Simulation summary

When HfZr2O6 [#136] is calculated with HSE, the calculated band gap is 5.41 eV.